Calculated properties

At the PW91 level, FeCo2 (P-3m1) shows a net magnetization of 1.9 μB/atom.

According to PBE, the C1 Hf3 N2 (110) surface (I4/mmm, no. 139) (4.6 Å thick layer) has a density of states within about 0.2 eV of the Fermi energy of 0.455 states/eV per atom.

According to AM05, the K1 S2 Y1 (11-20) surface (R-3m, no. 166) (8.1 Å thick layer) has a surface formation energy of 0.7 J m⁻².

At the PBEsol level, Ge1 O8 Si2 Sn1 (Pm, no. 6) shows a harmonic average of the effective mass of holes over crystal directions of 1.369 m_0 and an enthalpy of mixing ΔH_mix from the Pmn21 end members SnSiO4 and GeSiO4 of 16.33 meV per atom.

At the HSE06@PBE level, MgZnTe2 (R3m) shows a theoretical largest Eg near the Fermi energy of 2.253 eV and a theoretical E_LUMO − E_HOMO of 2.253 eV.

According to non-SCC DFTB+LJ (tight binding), C (R-3, no. 148) has a theoretical direct band gap of 6.683 eV. Measurements on C (diamond, Fd-3m) find a smallest direct gap of 7.4 eV (298 K).

According to PBE+D3(BJ), a two-dimensional crystal of Nb1 S2 (P63/mmc, no. 194) (number of layers: 4) has a mean nearest-neighbor separation of 2.465 Å, a vertical height h between the lowest and highest atoms of 20.55 Å and an average interlayer spacing of 5.802 Å.

According to PBE+D3(BJ), a two-dimensional crystal of S1 Se5 Sn3 (Cm, no. 8) (1 layer thick) has a formation enthalpy of -0.3 eV/atom.

According to r2SCAN, a neutral vacancy on the Ag sublattice in scheelite-type AgReO4 (48-atom supercell) has a net spin magnetic moment per cell of 1 μB and a maximum site-projected spin moment of 0.114 μB.

At the rigid-ion Morse (force field) level, Ba1 Ca3 O12 Ti4 (Im-3m, no. 229) shows an incompressibility of 173 GPa.

At the PBEsol level, the As2 Pd2 Sr1 (100) surface (I4/mmm, no. 139) (8.7 Å thick layer) shows a surface formation energy of 0.9 J m⁻².

According to PBEsol, a C-on-N substitution (next to 3 Mo and 3 Nb) in Mo1 N3 Nb2 (P-6m2, no. 187) (substitution level 1/12) has a density of states within about 0.4 eV of the Fermi energy of 0.245 states/eV per atom.

According to PBE, the (010) surface of Ti3MoN2 (Imm2) (8.4 Å film) has a mean nearest-neighbor separation of 2.024 Å, an extent of the slab's atomic coordinates along the surface normal of 6.535 Å and a separation of the closest pair of atoms of 1.963 Å.

According to HSE06@PBE, the (001) surface of stishovite (SiO2) (P42/mnm) (8.1 Å film) has an electron affinity χ of 3.9 eV. In experiments on SiO2 (amorphous), the electron affinity is 0.9 eV (300 K, approximate).

At the PBE+D3(BJ) level, a two-dimensional crystal of O1 Tl2 (R-3m, no. 166) (number of layers: 4) shows an electron affinity χ of 3.8 eV.

At the PBE level, the 4H-ZnS (10-10) surface (10.0 Å thick layer) shows an ionization potential of 5.8 eV. Measurements on ZnS (phase not stated) find an ionisation energy of 7.5 eV.

According to PBE, O6 Sr2 Ti1 Zr1 (I4/m, no. 87) has a unit-cell edge length a of 5.681 Å, a c-axis lattice parameter of 8.154 Å, a mass density of 5.178 g/cm^3, a mean nearest-neighbor separation of 2.122 Å and a separation of the closest pair of atoms of 1.980 Å.

At the r2SCAN level, the Al1 In1 P2 (100) surface (P-4m2, no. 115) (10.0 Å thick layer) shows a surface formation energy of 0.9 J m⁻².

At the PBEsol level, the Co1 P1 W1 (010) surface (Pnma, no. 62) (5.6 Å thick layer) shows a density of states within about 0.2 eV of the Fermi energy of 0.940 states/eV per atom.

According to MACE-MPA-0 (machine-learned potential), a P-on-Sb substitution (7-fold site) in Ir3Ge7-type Mo3Sb7 (substitution level 1/28) has a substitutional energy of 0.0 eV.

At the PBEsol level, a Sn-on-In substitution in In1 Lu1 Pd1 (P-62m, no. 189) (11.1% Sn doping) shows a density of states within about 0.4 eV of the Fermi energy of 0.542 states/eV per atom.

At the PBE level, the Pt1 Si2 Ti1 (100) surface (Pmn21, no. 31) (3.6 Å thick layer) shows a mean nearest-neighbor separation of 2.404 Å, an extent of the slab's atomic coordinates along the surface normal of 1.904 Å and a separation of the closest pair of atoms of 2.362 Å.

According to WC, the Mg1 S1 Se1 Zn1 (11-20) surface (R3m, no. 160) (4.0 Å thick layer) has a theoretical direct band gap of 3.178 eV.

According to r2SCAN, Ge1 Lu2 O7 Si1 (Cm, no. 8) has a me* of 0.44 m_0.